First-principles data

- Ge4S6TeSe, free-standing 2D crystal: r²SCAN (remark: doubtful) electron work function 5.40 eV